First-principles data

Within r²SCAN, Ta2WFe (Fm-3m) is found to have a mean spins by Hirshfeld partitioning (Fe) of 1.60 μB.
Sc4FeAu3 (P4/mmm, No. 123) was studied in r²SCAN, where its mean spins by Hirshfeld partitioning (Fe) equals 2.16 μB.
Within r²SCAN, CrIr3 (P63/mmc) is found to have a mean spins by Hirshfeld partitioning (Cr) of 1.88 μB.
Zr4FeRu3 (P4/mmm, No. 123) was studied in r²SCAN, where its mean spins by Hirshfeld partitioning (Fe) equals 1.33 μB.
Within r²SCAN, La12Co6In (Im-3) is found to have a mean spins by Hirshfeld partitioning (Co) of 0.83 μB.
Within r²SCAN, ScCoPdZn (F-43m, No. 216) is found to have a mean spins by Hirshfeld partitioning (Co) of 1.39 μB.
Within r²SCAN, La12Co6Sb (Im-3, No. 204) is found to have a mean spins by Hirshfeld partitioning (Co) of 0.77 μB.
Within r²SCAN, Ta5Nb2Fe (Pbam, No. 55) is found to have a mean spins by Hirshfeld partitioning (Fe) of 1.71 μB.
La12Co6Pd (Im-3, No. 204) was studied in r²SCAN, where its mean spins by Hirshfeld partitioning (Co) equals 0.83 μB.
V2Rh3Pd3 (Pmmm, No. 47) was studied in r²SCAN, where its mean spins by Hirshfeld partitioning (V) equals 1.17 μB.
A-site-ordered perovskite AgCu3V4O12 was studied in r²SCAN, where its mean spins by Hirshfeld partitioning (V) equals 0.64 μB.
Within r²SCAN, VNi2Pd6 (C2/m, No. 12) is found to have a mean spins by Hirshfeld partitioning (V) of 1.45 μB.
Within r²SCAN, Ta3Co (Pm-3n, No. 223) is found to have a mean spins by Hirshfeld partitioning (Co) of 0.95 μB.
Within r²SCAN, TiCoPtCu (Pmmm, No. 47) (remark: The state that began with all its spins parallel has lost its moments, and lies 12 meV per spin above this order in r2SCAN, which is far less than parallel spins do in the model. So its spins don't follow the model, and none of these values can be relied on) is found to have a mean spins by Hirshfeld partitioning (Co) of 1.05 μB.
Within r²SCAN, Sc12Co6Al (Im-3, No. 204) is found to have a mean spins by Hirshfeld partitioning (Co) of 0.72 μB.
Zr2FeRu (P4/mmm) was studied in r²SCAN, where its mean spins by Hirshfeld partitioning (Fe) equals 1.29 μB.
MgTiCo2 (Fm-3m, No. 225) was studied in r²SCAN, where its mean spins by Hirshfeld partitioning (Co) equals 1.06 μB.
Within r²SCAN, Sc6CrSb2 (P-62m, No. 189) is found to have a mean spins by Hirshfeld partitioning (Cr) of 3.04 μB.
Within r²SCAN, Sc12Co6Rh (Im-3, No. 204) is found to have a mean spins by Hirshfeld partitioning (Co) of 0.68 μB.
Within r²SCAN, V2Rh3Pt3 (Pmmm, No. 47) is found to have a mean spins by Hirshfeld partitioning (V) of 1.16 μB.
Within r²SCAN, Sc12Co6Ge (Im-3, No. 204) is found to have a mean spins by Hirshfeld partitioning (Co) of 0.62 μB.
Within r²SCAN, HfZrFe2 (P4/mmm, No. 123) is found to have a mean spins by Hirshfeld partitioning (Fe) of 1.17 μB.
V6FeRu (Pm-3) was studied in r²SCAN, where its mean spins by Hirshfeld partitioning (Fe) equals 1.92 μB.
Sc2FeAu (P4/mmm) was studied in r²SCAN, where its mean spins by Hirshfeld partitioning (Fe) equals 2.02 μB.
AgCuPtO4 (Imma, No. 74) was studied in r²SCAN, where its mean spins by Hirshfeld partitioning (Cu) equals 0.36 μB.
Ti2FeB2 (Cmmm) was studied in r²SCAN, where its mean spins by Hirshfeld partitioning (Fe) equals 1.38 μB.
TiCoZn (Cmcm, No. 63) was studied in r²SCAN (remark: The state that began with all its spins parallel has lost its moments, and lies 3.9 meV per spin above this order in r2SCAN, which is far less than parallel spins do in the model. So its spins don't follow the model, and none of these values can be relied on), where its mean spins by Hirshfeld partitioning (Co) equals 0.72 μB.
Sc4CoIr2Zn (R-3m, No. 166) was studied in r²SCAN, where its mean spins by Hirshfeld partitioning (Co) equals 1.35 μB.
Within r²SCAN, Sc2HfFe (Cmcm) is found to have a mean spins by Hirshfeld partitioning (Fe) of 1.67 μB.
Sc6FeSb2 (P-62m) was studied in r²SCAN, where its mean spins by Hirshfeld partitioning (Fe) equals 2.18 μB.
VMoTe4 (Cm, No. 8) was studied in r²SCAN, where its mean spins by Hirshfeld partitioning (V) equals 0.74 μB.
Within r²SCAN, Tb4Mg3Co2 (P2/m) is found to have a mean spins by Hirshfeld partitioning (Co) of 1.11 μB.